{"formula": "BaCaPd2As2", "sg": "P-3m1", "xc": "r2SCAN", "reflectivity for light of wavelength 450 nm [%]": 42, "reflectivity for light of wavelength 550 nm [%]": 37, "reflectivity for light of wavelength 633 nm [%]": 41, "reflectivity for light of wavelength 650 nm [%]": 42}
{"formula": "Eu2O2(SO4)", "sg": "C2/c, monoclinic", "xc": "r2SCAN", "reflectivity for light of wavelength 450 nm [%]": 8, "reflectivity for light of wavelength 550 nm [%]": 10, "reflectivity for light of wavelength 633 nm [%]": 10, "reflectivity for light of wavelength 650 nm [%]": 11}
{"formula": "MgWRh6", "sg": "P4/mmm, tetragonal", "xc": "r2SCAN", "reflectivity for light of wavelength 450 nm [%]": 70, "reflectivity for light of wavelength 550 nm [%]": 67, "reflectivity for light of wavelength 633 nm [%]": 70, "reflectivity for light of wavelength 650 nm [%]": 69}
{"formula": "Ba2RhIrN2", "sg": "Pmmm, orthorhombic", "xc": "r2SCAN", "reflectivity for light of wavelength 450 nm [%]": 34, "reflectivity for light of wavelength 550 nm [%]": 38, "reflectivity for light of wavelength 633 nm [%]": 47, "reflectivity for light of wavelength 650 nm [%]": 50}
{"formula": "La2ZrIrP2O2", "sg": "P-4m2, tetragonal", "xc": "r2SCAN", "reflectivity for light of wavelength 450 nm [%]": 34, "reflectivity for light of wavelength 550 nm [%]": 26, "reflectivity for light of wavelength 633 nm [%]": 27, "reflectivity for light of wavelength 650 nm [%]": 28}
{"formula": "Ba2NiPdN", "sg": "P4/mmm", "xc": "r2SCAN", "reflectivity for light of wavelength 450 nm [%]": 47, "reflectivity for light of wavelength 550 nm [%]": 45, "reflectivity for light of wavelength 633 nm [%]": 46, "reflectivity for light of wavelength 650 nm [%]": 46}
{"formula": "V12WSi3", "sg": "Pmmm, orthorhombic", "xc": "r2SCAN", "reflectivity for light of wavelength 450 nm [%]": 59, "reflectivity for light of wavelength 550 nm [%]": 59, "reflectivity for light of wavelength 633 nm [%]": 62, "reflectivity for light of wavelength 650 nm [%]": 62}
{"formula": "MnAl2", "sg": "Cmmm", "xc": "r2SCAN", "reflectivity for light of wavelength 450 nm [%]": 58, "reflectivity for light of wavelength 550 nm [%]": 59, "reflectivity for light of wavelength 633 nm [%]": 61, "reflectivity for light of wavelength 650 nm [%]": 60}
{"formula": "HfTi2AlN", "sg": "Cmcm, orthorhombic", "xc": "r2SCAN", "reflectivity for light of wavelength 450 nm [%]": 49, "reflectivity for light of wavelength 550 nm [%]": 50, "reflectivity for light of wavelength 633 nm [%]": 48, "reflectivity for light of wavelength 650 nm [%]": 48}
{"formula": "Pd6AlSn2", "sg": "P-62m, hexagonal", "xc": "r2SCAN", "reflectivity for light of wavelength 450 nm [%]": 54, "reflectivity for light of wavelength 550 nm [%]": 58, "reflectivity for light of wavelength 633 nm [%]": 51, "reflectivity for light of wavelength 650 nm [%]": 49}
{"formula": "La2Ag4Al5", "sg": "Fmmm", "xc": "r2SCAN", "reflectivity for light of wavelength 450 nm [%]": 56, "reflectivity for light of wavelength 550 nm [%]": 59, "reflectivity for light of wavelength 633 nm [%]": 59, "reflectivity for light of wavelength 650 nm [%]": 59}
{"formula": "Fe6AlSi5", "sg": "Immm, orthorhombic", "xc": "r2SCAN", "reflectivity for light of wavelength 450 nm [%]": 43, "reflectivity for light of wavelength 550 nm [%]": 50, "reflectivity for light of wavelength 633 nm [%]": 44, "reflectivity for light of wavelength 650 nm [%]": 44}
{"formula": "ZrTa2B4", "sg": "Immm, orthorhombic", "xc": "r2SCAN", "reflectivity for light of wavelength 450 nm [%]": 46, "reflectivity for light of wavelength 550 nm [%]": 52, "reflectivity for light of wavelength 633 nm [%]": 53, "reflectivity for light of wavelength 650 nm [%]": 53}
{"formula": "TaFe3", "sg": "Fm-3m, cubic", "xc": "r2SCAN", "reflectivity for light of wavelength 450 nm [%]": 50, "reflectivity for light of wavelength 550 nm [%]": 56, "reflectivity for light of wavelength 633 nm [%]": 57, "reflectivity for light of wavelength 650 nm [%]": 56}
{"formula": "CaSnSe2", "sg": "P4/mmm, tetragonal", "xc": "r²SCAN+rVV10", "reflectivity for light of wavelength 450 nm [%]": 47, "reflectivity for light of wavelength 550 nm [%]": 49, "reflectivity for light of wavelength 633 nm [%]": 47, "reflectivity for light of wavelength 650 nm [%]": 47}
{"formula": "Ca2Zn5Al3", "sg": "P-4m2, tetragonal", "xc": "r2SCAN", "reflectivity for light of wavelength 450 nm [%]": 62, "reflectivity for light of wavelength 550 nm [%]": 57, "reflectivity for light of wavelength 633 nm [%]": 58, "reflectivity for light of wavelength 650 nm [%]": 60}
{"formula": "Ta2NiIr", "sg": "P4/mmm, tetragonal", "xc": "r2SCAN", "reflectivity for light of wavelength 450 nm [%]": 57, "reflectivity for light of wavelength 550 nm [%]": 62, "reflectivity for light of wavelength 633 nm [%]": 60, "reflectivity for light of wavelength 650 nm [%]": 59}
{"formula": "La2Rh3ZnGe4", "sg": "P-4m2, tetragonal", "xc": "r2SCAN", "reflectivity for light of wavelength 450 nm [%]": 42, "reflectivity for light of wavelength 550 nm [%]": 45, "reflectivity for light of wavelength 633 nm [%]": 51, "reflectivity for light of wavelength 650 nm [%]": 52}
{"formula": "Cu11Sb3", "sg": "Amm2", "xc": "r2SCAN", "reflectivity for light of wavelength 450 nm [%]": 59, "reflectivity for light of wavelength 550 nm [%]": 63, "reflectivity for light of wavelength 633 nm [%]": 63, "reflectivity for light of wavelength 650 nm [%]": 63}
{"formula": "CaRuSb2", "sg": "P4/nmm, tetragonal", "xc": "r2SCAN", "reflectivity for light of wavelength 450 nm [%]": 49, "reflectivity for light of wavelength 550 nm [%]": 52, "reflectivity for light of wavelength 633 nm [%]": 55, "reflectivity for light of wavelength 650 nm [%]": 57}
{"formula": "Sc3Mg2Ni3", "sg": "P63/mcm, hexagonal", "xc": "r2SCAN", "reflectivity for light of wavelength 450 nm [%]": 54, "reflectivity for light of wavelength 550 nm [%]": 54, "reflectivity for light of wavelength 633 nm [%]": 60, "reflectivity for light of wavelength 650 nm [%]": 61}
{"formula": "BaPd3As2", "sg": "C2/m, monoclinic", "xc": "r2SCAN", "reflectivity for light of wavelength 450 nm [%]": 42, "reflectivity for light of wavelength 550 nm [%]": 46, "reflectivity for light of wavelength 633 nm [%]": 51, "reflectivity for light of wavelength 650 nm [%]": 52}
{"formula": "BaMg2Pd2Ga2", "sg": "R-3m, rhombohedral", "xc": "r2SCAN", "reflectivity for light of wavelength 450 nm [%]": 36, "reflectivity for light of wavelength 550 nm [%]": 60, "reflectivity for light of wavelength 633 nm [%]": 65, "reflectivity for light of wavelength 650 nm [%]": 65}
{"formula": "ZrTiCSb", "sg": "P-6m2, hexagonal", "xc": "r2SCAN", "reflectivity for light of wavelength 450 nm [%]": 40, "reflectivity for light of wavelength 550 nm [%]": 54, "reflectivity for light of wavelength 633 nm [%]": 55, "reflectivity for light of wavelength 650 nm [%]": 55}
{"formula": "Y2Rh2Ge", "sg": "C2/c, monoclinic", "xc": "r2SCAN", "reflectivity for light of wavelength 450 nm [%]": 47, "reflectivity for light of wavelength 550 nm [%]": 49, "reflectivity for light of wavelength 633 nm [%]": 50, "reflectivity for light of wavelength 650 nm [%]": 52}
{"formula": "AuRhTe2", "sg": "R-3m, rhombohedral", "xc": "r²SCAN+rVV10", "reflectivity for light of wavelength 450 nm [%]": 43, "reflectivity for light of wavelength 550 nm [%]": 44, "reflectivity for light of wavelength 633 nm [%]": 43, "reflectivity for light of wavelength 650 nm [%]": 42}
{"formula": "Ce3TiSb5", "sg": "P63/mcm, hexagonal", "xc": "r²SCAN+rVV10", "reflectivity for light of wavelength 450 nm [%]": 48, "reflectivity for light of wavelength 550 nm [%]": 49, "reflectivity for light of wavelength 633 nm [%]": 51, "reflectivity for light of wavelength 650 nm [%]": 51}
{"formula": "B2 LuMg", "sg": "Pm-3m, cubic", "xc": "r2SCAN", "reflectivity for light of wavelength 450 nm [%]": 53, "reflectivity for light of wavelength 550 nm [%]": 56, "reflectivity for light of wavelength 633 nm [%]": 59, "reflectivity for light of wavelength 650 nm [%]": 60}
{"formula": "Hg2SnI2", "sg": "Cmmm, orthorhombic", "xc": "r²SCAN+rVV10", "reflectivity for light of wavelength 450 nm [%]": 37, "reflectivity for light of wavelength 550 nm [%]": 41, "reflectivity for light of wavelength 633 nm [%]": 40, "reflectivity for light of wavelength 650 nm [%]": 40}
{"formula": "Ge5Se6", "sg": "C2/m, monoclinic", "xc": "r2SCAN", "reflectivity for light of wavelength 450 nm [%]": 55, "reflectivity for light of wavelength 550 nm [%]": 56, "reflectivity for light of wavelength 633 nm [%]": 55, "reflectivity for light of wavelength 650 nm [%]": 55}
{"formula": "sudburyite (PdSb)", "sg": "P63/mmc, hexagonal", "xc": "r2SCAN", "reflectivity for light of wavelength 450 nm [%]": 58, "reflectivity for light of wavelength 550 nm [%]": 72, "reflectivity for light of wavelength 633 nm [%]": 73, "reflectivity for light of wavelength 650 nm [%]": 74}
{"formula": "La2MgCoAl", "sg": "P4/mmm, tetragonal", "xc": "r2SCAN", "reflectivity for light of wavelength 450 nm [%]": 55, "reflectivity for light of wavelength 550 nm [%]": 57, "reflectivity for light of wavelength 633 nm [%]": 58, "reflectivity for light of wavelength 650 nm [%]": 60}